Simulation summary

| Compound | Symmetry | System | Functional | Remark | Result |
|---|---|---|---|---|---|
| Ta4Fe2N | Fd-3m | - | r2SCAN | - | ΔHf -0.5 eV atom⁻¹ |
| Hf7ZrO16 | P1, No. 1 | - | r²SCAN0 | - | calculated Eg 6.8 eV |
| Mn2Fe5Al | P4/mmm, No. 123 | neutral vacancy on the iron sublattice (VFe) | r2SCAN | - | vacancy-induced change in total magnetic moment -1.87 μB |
| Ni5O6 | C2/m, No. 12 | - | r²SCAN+U+rVV10 | - | rigidity modulus 92 GPa; modulus of elasticity 235 GPa |
| Rb2PtTe2 | Immm, No. 71 | bands: hse06, direction: fastest, kelvin: 300, field: 100, length: 50 | ensemble Monte Carlo (on r²SCAN's valleys corrected by HSE06) | still rising where the simulation ends | maximum electron drift velocity 0.45 10⁷ cm/s |
| Lu2HgO4 | Fd-3m | - | r2SCAN | - | bulk modulus 132 GPa |
| HfW2 | I4/mmm | (001) surface | r2SCAN | - | γ_surf 2.6 J/m² |
| chalcopyrite BeSiAs2 | - | - | r²SCAN+rVV10 | - | calculated density 4.13 g/cc; formation energy ΔEcp relative to the most competing phases -118 meV/atom; E_coh per atom 4.00 eV atom⁻¹ |